Calculated properties

| Compound | Symmetry | System | Functional | Remark | Defect formation energy [eV] | lab value |
|---|---|---|---|---|---|---|
| CaRh$_{3}$Sn$_{2}$ | P6mm | neutral tin on the rhodium site (Sn$_{Rh}$), 36-atom cell, from the pure elements | DFT-PBEsol | doubtful | 0.93 | - |
| CSi$_{11}$ | Pmm2 | neutral silicon interstitial (Si$_{i}$), 48-atom cell, Si-rich | DFT-r2SCAN | - | 1.37 | - |
| AuSb$_{4}$Sn$_{5}$ | I4/mmm | neutral antimony vacancy defect (Vac$_{Sb}$) (site 1 of 2), 30-atom cell, from the pure elements | DFT-r2SCAN | doubtful | 1.00 | - |
| Au$_{3}$Pt | Pmm2 | neutral gold vacancy defect (Vac$_{Au}$) (site 3 of 3), 32-atom cell, Pt-rich | SevenNet-l3i5 (machine-learned potential) | - | 0.70 | - |
| Ca6InO8 | Fm-3m | neutral Ca interstitial, 30-atom cell, from the pure elements | DFT-HSE06 | doubtful: it includes the strain energy of another functional's geometry | -9.49 | - |
| ordered CdS$_{0.25}$Se$_{0.75}$ | C2/m | neutral hydrogen interstitial defect (H$_{i}$), 32-atom cell, from the pure elements | DFT-HSE06 | doubtful: it includes the strain energy of another functional's geometry | 0.79 | - |
| TaCo8 | I4/mmm | neutral Co vacancy (next to 11 Co and 1 Ta), 27-atom cell, Ta-rich | PET-OMat-S (machine-learned potential) | - | 1.73 | - |
| RuSn | Pm$\bar{3}$m | neutral ruthenium vacancy defect (Vac$_{Ru}$), 32-atom cell, Sn-rich | DFT-HSE06 | doubtful: it includes the strain energy of another functional's geometry | 0.49 | - |
| Sr3Mn2FeO9 | P3m1 | neutral Mn vacancy (site 1 of 2), 45-atom cell, from the pure elements | DFT-HSE06 | doubtful: it includes the strain energy of another functional's geometry | 8.41 | - |
| Ga$_{2}$Rh$_{2}$Sr | I4/mmm | neutral nitrogen interstitial defect (N$_{i}$), 25-atom cell, from the pure elements | PET-OMat-S (machine-learned potential) | - | 0.66 | - |
| ordered Sn$_{0.4}$Si$_{0.1}$Ge$_{0.5}$ | Cm | neutral silicon on the germanium site (Si$_{Ge}$) (site 3 of 5), 30-atom cell, from the pure elements | DFT-r2SCAN | - | 0.17 | - |
| Al$_{2}$As$_{3}$Ga$_{2}$Sb | Cm | neutral gallium vacancy defect (Vac$_{Ga}$) (site 1 of 4), 48-atom cell, from the pure elements | DFT-r2SCAN | doubtful | 3.72 | - |
| Ni$_{3}$Sb$_{2}$Sn$_{2}$ | P1 | neutral nickel on the antimony site (Ni$_{Sb}$) (5-fold site), 35-atom cell, from the pure elements | DFT-r2SCAN | - | 0.90 | - |
| Al$_{5}$Pt$_{11}$ | P2/m | neutral platinum vacancy defect (Vac$_{Pt}$) (site 1 of 7), 32-atom cell, Pt-rich | DFT-r2SCAN | - | 1.70 | - |
| Au$_{2}$Ge$_{3}$Sr$_{2}$ | P2$_{1}$/m | neutral gold interstitial (Au$_{i}$), 28-atom cell, from the pure elements | r2SCAN+SOC | doubtful: it includes the strain energy of another functional's geometry | 0.76 | - |
| Pd$_{2}$Pt$_{5}$Zn | C2/m | neutral zinc vacancy defect (Vac$_{Zn}$), 32-atom cell, from the pure elements | DFT-PBEsol | - | 2.34 | - |
| Al$_{2}$Ga$_{2}$Se$_{3}$Te | P3m1 | neutral selenium vacancy defect (Vac$_{Se}$) (site 2 of 6), 48-atom cell, from the pure elements | PET-OMat-S+D3(BJ) (machine-learned potential) | - | 3.00 | - |
| Co$_{2}$YZn$_{10}$ | C2/m | neutral zinc on the cobalt site (Zn$_{Co}$), 26-atom cell, from the pure elements | SOGGA | doubtful: it includes the strain energy of another functional's geometry | -0.26 | - |
| AsBeHSr | P4/nmm | neutral hydrogen vacancy defect (Vac$_{H}$), 32-atom cell, from the pure elements | DFT-HSE06 | doubtful: it includes the strain energy of another functional's geometry | 1.58 | - |
| Pd$_{3}$Pt$_{3}$Zn | P6$_{3}$/m | neutral oxygen interstitial defect (O$_{i}$), 28-atom cell, from the pure elements | DFT-HSE06 | doubtful: it includes the strain energy of another functional's geometry | 1.28 | - |
| Mg2Pd | I41/amd | neutral Mg vacancy (14-fold site), 48-atom cell, Mg-rich | DFT-HSE06 | doubtful: it includes the strain energy of another functional's geometry | 1.68 | - |
| ordered Hf$_{0.75}$Ti$_{0.25}$Se$_{2}$ | - | neutral selenium vacancy defect (Vac$_{Se}$) (site 2 of 4) in a sheet, 36-atom cell, from the pure elements | DFT-r2SCAN | - | 2.33 | - |
| CaGeLi$_{2}$ | Fm$\bar{3}$m | neutral lithium interstitial (Li$_{i}$), 64-atom cell, from the pure elements | LAK | doubtful: it includes the strain energy of another functional's geometry | 2.80 | - |
| hcp Cd | - | neutral lattice vacancy (Vac$_{Cd}$), 36-atom cell, from the pure elements | DFT-r2SCAN | - | 0.34 | Cd (hcp, P63/mmc): vacancy formation energy 0.42 eV (monovacancy, quenching) |
| GeSnTe$_{3}$ | P$\bar{3}$1m | neutral tellurium on the tin site (Te$_{Sn}$), 30-atom cell, from the pure elements | DFT (LDA) | - | 0.81 | - |
| Te$_{2}$Y | P4/nmm | neutral tellurium vacancy defect (Vac$_{Te}$) (5-fold site), 24-atom cell, Y-rich | SOGGA | doubtful: it includes the strain energy of another functional's geometry | 1.53 | - |
| SnSi5C4Ge2 | Pmm2 | neutral C vacancy (site 1 of 4), 48-atom cell, from the pure elements | DFT-PBEsol | - | -1.30 | - |
| InMg$_{14}$Sn | P4/mmm | neutral magnesium vacancy defect (Vac$_{Mg}$) (site 1 of 5), 32-atom cell, from the pure elements | MACE-MPA-0 (machine-learned potential) | - | 0.71 | - |
| As$_{3}$Ga$_{7}$N$_{2}$P$_{2}$ | P1 | neutral phosphorus on the nitrogen site (P$_{N}$) (site 1 of 2), 28-atom cell, from the pure elements | DFT-r2SCAN | - | -0.78 | - |
| In$_{8}$S$_{2}$Se$_{3}$Te$_{3}$ | Pm | neutral indium on the tellurium site (In$_{Te}$) (site 2 of 3), 32-atom cell, from the pure elements | BEEF-vdW | doubtful: it includes the strain energy of another functional's geometry | 2.04 | - |
| Ag$_{5}$MgZn$_{2}$ | I4/mcm | neutral zinc on the magnesium site (Zn$_{Mg}$), 32-atom cell, from the pure elements | DFT-PBEsol | - | 0.34 | - |
| Ga$_{6}$NP$_{5}$ | C222 | neutral gallium vacancy defect (Vac$_{Ga}$) (next to 1 N), 24-atom cell, from the pure elements | DFT-HSE06 | doubtful: it includes the strain energy of another functional's geometry | 4.86 | - |